Calculated properties

Q: What does HSE06 give for Ta on Hf's site next to interstitial O in HfZrO4 (Pc) (an ordered alloy, in its lowest form at each charge) (remark: the supercell may bias an open shell's anisotropy; not checked against measurements)?
A: The lowest principal value of the elastic dipole (positive if it expands the crystal) (charge -2, Fermi level at the valence band top) is 0.8 eV, the middle principal value of the elastic dipole (positive if it expands the crystal) (charge -2, Fermi level at the valence band top) is 4.9 eV and the highest principal value of the elastic dipole (positive if it expands the crystal) (charge -2, Fermi level at the valence band top) is 17.6 eV.

Q: What does HSE06 give for Sn_i in cubic BN (F-43m) (lowest-energy state along the hop path) (remark: a rival form or path lies close; not checked against measurements)?
A: The lowest principal value of the elastic dipole (positive if it expands the crystal) (charge +2, Fermi level at the valence band top) is 52.5 eV, the middle principal value of the elastic dipole (positive if it expands the crystal) (charge +2, Fermi level at the valence band top) is 58.5 eV and the highest principal value of the elastic dipole (positive if it expands the crystal) (charge +2, Fermi level at the valence band top) is 88.8 eV.

Q: What does r²SCAN give for a nearest-neighbor Te_As–V_Ga pair in GaAs (most stable geometry for each charge state)?
A: The lowest principal value of the elastic dipole (positive if it expands the crystal) (charge -1, Fermi level at the valence band top) is -5.6 eV, the middle principal value of the elastic dipole (positive if it expands the crystal) (charge -1, Fermi level at the valence band top) is -0.7 eV and the highest principal value of the elastic dipole (positive if it expands the crystal) (charge -1, Fermi level at the valence band top) is 0.3 eV.

Q: What does r²SCAN give for Ge on Y's site next to Ge on Y's site in cubic Y2O3 (Ia-3) (in its lowest form at each charge) (remark: not checked against measurements)?
A: The lowest principal value of the elastic dipole (positive if it expands the crystal) (charge +2, Fermi level at the valence band top) is -24.5 eV, the middle principal value of the elastic dipole (positive if it expands the crystal) (charge +2, Fermi level at the valence band top) is -20.3 eV and the highest principal value of the elastic dipole (positive if it expands the crystal) (charge +2, Fermi level at the valence band top) is -12.1 eV.

Task: estimate the r²SCAN result for a nearest-neighbor F_O–La_Zr pair in zircon-type ZrSiO4 (most stable geometry for each charge state) (remark: not checked against measurements).
Answer: lowest principal value of the elastic dipole (positive if it expands the crystal) (charge 0) 21.7 eV, middle principal value of the elastic dipole (positive if it expands the crystal) (charge 0) 23.7 eV and highest principal value of the elastic dipole (positive if it expands the crystal) (charge 0) 27.0 eV

Q: What does r²SCAN give for Sn_P in GaP (most stable geometry for each charge state) (remark: not checked against measurements)?
A: The lowest principal value of the elastic dipole (positive if it expands the crystal) (charge 0) is 4.3 eV, the middle principal value of the elastic dipole (positive if it expands the crystal) (charge 0) is 10.6 eV and the highest principal value of the elastic dipole (positive if it expands the crystal) (charge 0) is 10.6 eV.

Q: What does DD-r²SCAN give for a nearest-neighbor B_Al–S_N pair in AlN (most stable geometry for each charge state) (remark: not checked against measurements)?
A: The lowest principal value of the elastic dipole (positive if it expands the crystal) (charge -1, Fermi level at the valence band top) is 2.9 eV, the middle principal value of the elastic dipole (positive if it expands the crystal) (charge -1, Fermi level at the valence band top) is 6.4 eV and the highest principal value of the elastic dipole (positive if it expands the crystal) (charge -1, Fermi level at the valence band top) is 20.9 eV.

Task: estimate the DD-r²SCAN result for a nearest-neighbor Mg_Zr–Mg_Zr pair in baddeleyite (ZrO2) (most stable geometry for each charge state) (remark: the pair may not be bound; not checked against measurements).
Answer: lowest principal value of the elastic dipole (positive if it expands the crystal) (charge -4, Fermi level at the valence band top) -3.2 eV, middle principal value of the elastic dipole (positive if it expands the crystal) (charge -4, Fermi level at the valence band top) 0.7 eV and highest principal value of the elastic dipole (positive if it expands the crystal) (charge -4, Fermi level at the valence band top) 17.0 eV

Task: estimate the HSE06 result for C on N's site next to Si on N's site in β-Si3N4 (P63/m) (in its lowest form at each charge) (remark: the pair may not be bound; not checked against measurements).
Answer: lowest principal value of the elastic dipole (positive if it expands the crystal) (charge -2, Fermi level at the valence band top) 5.6 eV, middle principal value of the elastic dipole (positive if it expands the crystal) (charge -2, Fermi level at the valence band top) 31.9 eV and highest principal value of the elastic dipole (positive if it expands the crystal) (charge -2, Fermi level at the valence band top) 38.6 eV

Q: What does HSEsol give for a nearest-neighbor F_O–Mg_Si pair in α-quartz SiO2 (most stable geometry for each charge state) (remark: the supercell may bias an open shell's anisotropy; not checked against measurements)?
A: The lowest principal value of the elastic dipole (positive if it expands the crystal) (charge 0) is -0.3 eV, the middle principal value of the elastic dipole (positive if it expands the crystal) (charge 0) is 1.9 eV and the highest principal value of the elastic dipole (positive if it expands the crystal) (charge 0) is 8.4 eV.

Q: What does r²SCAN give for a nearest-neighbor Zr_B–V_B pair in cubic BAs (F-43m) (lowest-energy state along the hop path) (remark: a rival form or path lies close; not checked against measurements)?
A: The lowest principal value of the elastic dipole (positive if it expands the crystal) (charge -2, Fermi level at the valence band top) is -1.5 eV, the middle principal value of the elastic dipole (positive if it expands the crystal) (charge -2, Fermi level at the valence band top) is 23.6 eV and the highest principal value of the elastic dipole (positive if it expands the crystal) (charge -2, Fermi level at the valence band top) is 24.3 eV.

Task: estimate the r²SCAN result for a nearest-neighbor Al_Si–Zn_Si pair in Si (most stable geometry for each charge state).
Answer: lowest principal value of the elastic dipole (positive if it expands the crystal) (charge 0) -3.2 eV, middle principal value of the elastic dipole (positive if it expands the crystal) (charge 0) 5.0 eV and highest principal value of the elastic dipole (positive if it expands the crystal) (charge 0) 11.6 eV

Q: What does r²SCAN give for a nearest-neighbor Al_Hf–Cu_i pair in monoclinic HfO2 (most stable geometry for each charge state) (remark: not checked against measurements)?
A: The lowest principal value of the elastic dipole (positive if it expands the crystal) (charge +2, Fermi level at the valence band top) is -5.4 eV, the middle principal value of the elastic dipole (positive if it expands the crystal) (charge +2, Fermi level at the valence band top) is 2.3 eV and the highest principal value of the elastic dipole (positive if it expands the crystal) (charge +2, Fermi level at the valence band top) is 6.0 eV.

Task: estimate the r²SCAN result for a nearest-neighbor As_N–Ga_i pair in GaN (most stable geometry for each charge state) (remark: not checked against measurements).
Answer: lowest principal value of the elastic dipole (positive if it expands the crystal) (charge +3, Fermi level at the valence band top) 33.9 eV, middle principal value of the elastic dipole (positive if it expands the crystal) (charge +3, Fermi level at the valence band top) 42.1 eV and highest principal value of the elastic dipole (positive if it expands the crystal) (charge +3, Fermi level at the valence band top) 43.0 eV

Q: What does HSE06 give for Ga on Al's site next to Si on Al's site in theta-Al2O3 (C2/m) (in its lowest form at each charge) (remark: not checked against measurements)?
A: The lowest principal value of the elastic dipole (positive if it expands the crystal) (charge +1, Fermi level at the valence band top) is -1.2 eV, the middle principal value of the elastic dipole (positive if it expands the crystal) (charge +1, Fermi level at the valence band top) is 0.9 eV and the highest principal value of the elastic dipole (positive if it expands the crystal) (charge +1, Fermi level at the valence band top) is 2.4 eV.

Q: What does HSE06 give for a nearest-neighbor Al_Si–Al_Si pair in 4H-SiC (most stable geometry for each charge state) (remark: the spin is unsure; not checked against measurements)?
A: The lowest principal value of the elastic dipole (positive if it expands the crystal) (charge 0) is 5.9 eV, the middle principal value of the elastic dipole (positive if it expands the crystal) (charge 0) is 8.7 eV and the highest principal value of the elastic dipole (positive if it expands the crystal) (charge 0) is 16.7 eV.